Simulation summary

Within DFT-r2SCAN, Li2CrHO2 (Imm2, orthorhombic) is found to have an enthalpy of formation of -1.74 eV atom⁻¹.